{"formula": "glassy silicon tantalum strontium oxynitride (Ta/(Si+Ta+Sr) = 0.36, Sr/(Si+Ta+Sr) = 0.05, N/(N+O) = 0.22)", "xc": "a learned potential", "volumetric mass density [g/cm^3]": 4.489, "number of atoms per unit volume [atoms/nm³]": 68.041, "mean coordination number (CN) of cations": 4.554}
{"formula": "glassy In₀.₃₆Al₀.₂₆Ga₀.₂₄Sn₀.₁₄O₁.₅₇", "xc": "r²SCAN+rVV10", "remark": "a learned potential made the glass", "optical dielectric constant": 3.79, "static dielectric constant": 12.9}
{"formula": "amorphous Zr35Ta28Nb27Ge10 oxide", "xc": "r²SCAN+rVV10", "remark": "a learned potential made the glass; this method failed its lab check; its conductivities tend to be low", "vibrational thermal conductivity at 600 K in the Allen–Feldman model [W/m-K]": 0.958}
{"formula": "glassy Si-N (18 at.% N, balance Si, 2.577 g/cm3)", "xc": "r²SCAN+rVV10", "remark": "a learned potential made the glass", "calculated pressure [GPa]": 2.2}
{"formula": "glassy Ta₀.₆Nb₀.₃₃Zr₀.₀₇O₂.₄₆", "xc": "r²SCAN+rVV10", "remark": "a learned potential made the glass", "optical dielectric constant": 4.40, "static dielectric constant": 20.6}
{"formula": "amorphous Sn64Ga36 oxide", "xc": "r²SCAN+rVV10", "remark": "a learned potential made the glass", "optical dielectric constant": 4.08, "static dielectric constant": 14.2}
{"formula": "glassy Ga₀.₉₁Mg₀.₀₉O₁.₄₅", "xc": "r²SCAN+rVV10", "remark": "a learned potential made the glass; this method failed its lab check; its conductivities tend to be low", "Allen-Feldman thermal conductivity at 300 K [W/m-K]": 0.911, "300 K thermal diffusivity [mm²/s]": 0.356}
{"formula": "amorphous Si50Ca29B21 oxide", "xc": "r²SCAN+rVV10", "remark": "a learned potential made the glass", "harmonic cV at 100 K [J g⁻¹ K⁻¹]": 0.298, "harmonic cV at 150 K [J g⁻¹ K⁻¹]": 0.450, "harmonic cV at 200 K [J g⁻¹ K⁻¹]": 0.572, "harmonic cV at 250 K [J g⁻¹ K⁻¹]": 0.672, "harmonic cV at 300 K [J g⁻¹ K⁻¹]": 0.754, "harmonic cV at 400 K [J g⁻¹ K⁻¹]": 0.879}